Cl_{Si} in pyrite-type SiN₂ (1 in 16) was studied in LC-ωPBE (remark: doubtful), where its calculated largest Eg near the Fermi energy equals 5.981 eV. Within BLYP, La2 Mg1 [Fmmm] is found to have a near-Fermi-level density of states (DOS, window half-width ≈ 0.4 eV) of 1.263 states/eV per atom.